Computed values

With r2SCAN+rVV10, we obtain for Zr2CoCuSn2 (P3m1) an elongation of the equilibrium shape of 1, a flatness of the equilibrium shape of 1.117, a share of the equilibrium shape on its main form of face of 31 %, a mean surface energy of the equilibrium shape of 1.90 J/m², a formation energy of a 5 nm particle of -0.216 eV per atom and a sphericity of the equilibrium shape of 0.96.
With r²SCAN, we obtain for orthorhombic lanthanum lutetium oxide an elongation of the equilibrium shape of 1.03, a flatness of the equilibrium shape of 1.05, a share of the equilibrium shape on its main form of face of 63 %, a mean surface energy of the equilibrium shape of 1.222 J/m², a formation energy of a 5 nm particle of -3.639 eV per atom and a sphericity of the equilibrium shape of 0.93.
With r2SCAN+rVV10, we obtain for La2MgCu2 (P4/mbm) an elongation of the equilibrium shape of 1, a flatness of the equilibrium shape of 1.05, a share of the equilibrium shape on its main form of face of 37 %, a mean surface energy of the equilibrium shape of 1.077 J/m², a formation energy of a 5 nm particle of 0.047 eV per atom and a sphericity of the equilibrium shape of 0.96.
Calculations on Bi4Te5Se (C2/m) with r2SCAN+rVV10 yield an elongation of the equilibrium shape of 1.22, a flatness of the equilibrium shape of 1.44, a share of the equilibrium shape on its main form of face of 36 %, a mean surface energy of the equilibrium shape of 0.301 J/m², a formation energy of a 5 nm particle of -0.117 eV per atom and a sphericity of the equilibrium shape of 0.88.
Calculations on Ca3GaO (Pm-3m) with r2SCAN+rVV10 yield an elongation of the equilibrium shape of 1, a flatness of the equilibrium shape of 1, a mean surface energy of the equilibrium shape of 0.968 J/m², a formation energy of a 5 nm particle of -1.377 eV per atom and a sphericity of the equilibrium shape of 0.93.
Calculations on Y5Zr3N8 (R-3m) with r²SCAN yield an elongation of the equilibrium shape of 1.01, a flatness of the equilibrium shape of 1, a share of the equilibrium shape on its main form of face of 100 %, a mean surface energy of the equilibrium shape of 1.316 J/m², a formation energy of a 5 nm particle of -1.806 eV per atom and a sphericity of the equilibrium shape of 0.81.
Calculations on TiW7 (Im-3m) with r²SCAN yield an elongation of the equilibrium shape of 1, a flatness of the equilibrium shape of 1, a share of the equilibrium shape on its main form of face of 59 %, a mean surface energy of the equilibrium shape of 3.51 J/m², a formation energy of a 5 nm particle of 0.374 eV per atom and a sphericity of the equilibrium shape of 0.96.
With r2SCAN+rVV10, we obtain for UNi2Ge2 (I4/mmm) an elongation of the equilibrium shape of 1, a flatness of the equilibrium shape of 1.41, a mean surface energy of the equilibrium shape of 1.65 J/m², a formation energy of a 5 nm particle of -0.304 eV per atom and a sphericity of the equilibrium shape of 0.92.
With r²SCAN, we obtain for Zr2Zn2Al (Cmmm) an elongation of the equilibrium shape of 1.09, a flatness of the equilibrium shape of 1.072, a share of the equilibrium shape on its main form of face of 40 %, a mean surface energy of the equilibrium shape of 1.72 J/m², a formation energy of a 5 nm particle of -0.182 eV per atom and a sphericity of the equilibrium shape of 0.94.
With r2SCAN+rVV10, we obtain for gallium monotelluride (GaTe) (I4/mmm) an elongation of the equilibrium shape of 1, a flatness of the equilibrium shape of 1.39, a share of the equilibrium shape on its main form of face of 84 %, a mean surface energy of the equilibrium shape of 0.232 J/m², a formation energy of a 5 nm particle of -0.153 eV per atom and a sphericity of the equilibrium shape of 0.88.
With r²SCAN, we obtain for Ti4InC2 (Cmcm) an elongation of the equilibrium shape of 1.05, a flatness of the equilibrium shape of 1.002, a share of the equilibrium shape on its main form of face of 40 %, a mean surface energy of the equilibrium shape of 1.87 J/m², a formation energy of a 5 nm particle of -0.441 eV per atom and a sphericity of the equilibrium shape of 0.91.
With r²SCAN, we obtain for YCoGa (Pnma) an elongation of the equilibrium shape of 1.21, a flatness of the equilibrium shape of 1, a share of the equilibrium shape on its main form of face of 41 %, a mean surface energy of the equilibrium shape of 1.32 J/m², a formation energy of a 5 nm particle of -0.262 eV per atom and a sphericity of the equilibrium shape of 0.92.
Calculations on Pd4H (Pm-3m) with r²SCAN (remark: with most of the surface rearranged) yield an elongation of the equilibrium shape of 1, a flatness of the equilibrium shape of 1, a share of the equilibrium shape on its main form of face of 73 %, a mean surface energy of the equilibrium shape of 1.31 J/m², a formation energy of a 5 nm particle of 0.114 eV per atom and a sphericity of the equilibrium shape of 0.92.
With r²SCAN, we obtain for ScMg2Rh3 (P-3m1) an elongation of the equilibrium shape of 1.02, a flatness of the equilibrium shape of 1, a share of the equilibrium shape on its main form of face of 37 %, a mean surface energy of the equilibrium shape of 1.83 J/m², a formation energy of a 5 nm particle of -0.512 eV per atom and a sphericity of the equilibrium shape of 0.95.
With r2SCAN+rVV10, we obtain for AgCu2AsTe4 (I-42m) (remark: with most of the surface rearranged) an elongation of the equilibrium shape of 1.01, a flatness of the equilibrium shape of 1, a share of the equilibrium shape on its main form of face of 29 %, a mean surface energy of the equilibrium shape of 0.423 J/m², a formation energy of a 5 nm particle of 0.068 eV per atom and a sphericity of the equilibrium shape of 0.97.
Calculations on Sr4Ni3O9 (P321) with r²SCAN yield an elongation of the equilibrium shape of 1.33, a flatness of the equilibrium shape of 1, a mean surface energy of the equilibrium shape of 1.05 J/m² and a formation energy of a 5 nm particle of -2.021 eV per atom.
With r2SCAN+rVV10, we obtain for Ba2GeP2 (P21/c) an elongation of the equilibrium shape of 1, a flatness of the equilibrium shape of 1.092, a share of the equilibrium shape on its main form of face of 21 %, a mean surface energy of the equilibrium shape of 0.67 J/m², a formation energy of a 5 nm particle of -0.913 eV per atom and a sphericity of the equilibrium shape of 0.94.
With r2SCAN+rVV10, we obtain for Ta2PdSe5 (Cmcm) an elongation of the equilibrium shape of 1.33, a flatness of the equilibrium shape of 3.07, a share of the equilibrium shape on its main form of face of 56 %, a mean surface energy of the equilibrium shape of 0.36 J/m², a formation energy of a 5 nm particle of -0.706 eV per atom and a sphericity of the equilibrium shape of 0.72.
Calculations on GeSi3O8 (P3221) with r²SCAN (remark: with most of the surface rearranged) yield an elongation of the equilibrium shape of 1.14, a flatness of the equilibrium shape of 1, a share of the equilibrium shape on its main form of face of 52 %, a mean surface energy of the equilibrium shape of 1.49 J/m², a formation energy of a 5 nm particle of -2.541 eV per atom and a sphericity of the equilibrium shape of 0.91.
With r²SCAN, we obtain for LiNb2Te4 (P3m1) an elongation of the equilibrium shape of 1 and a share of the equilibrium shape on its main form of face of 90 %.
Calculations on AlIrO4 (P21/c) with r²SCAN yield an elongation of the equilibrium shape of 1.38, a flatness of the equilibrium shape of 1.013, a share of the equilibrium shape on its main form of face of 61 %, a mean surface energy of the equilibrium shape of 1.59 J/m², a formation energy of a 5 nm particle of -1.734 eV per atom and a sphericity of the equilibrium shape of 0.88.
With r²SCAN, we obtain for Sc9Ga3O2 (P-3m1) an elongation of the equilibrium shape of 1.02, a flatness of the equilibrium shape of 1, a mean surface energy of the equilibrium shape of 1.315 J/m², a formation energy of a 5 nm particle of -1.082 eV per atom and a sphericity of the equilibrium shape of 0.96.
With r²SCAN, we obtain for Pt2Cu (Pnma) an elongation of the equilibrium shape of 1.07, a flatness of the equilibrium shape of 1.07, a share of the equilibrium shape on its main form of face of 33 %, a mean surface energy of the equilibrium shape of 1.75 J/m², a formation energy of a 5 nm particle of 0.074 eV per atom and a sphericity of the equilibrium shape of 0.92.
Calculations on Hf2NbC3 (P-3m1) with r2SCAN+rVV10 yield an elongation of the equilibrium shape of 1, a flatness of the equilibrium shape of 1, a share of the equilibrium shape on its main form of face of 100 %, a mean surface energy of the equilibrium shape of 1.99 J/m², a formation energy of a 5 nm particle of -0.768 eV per atom and a sphericity of the equilibrium shape of 0.81.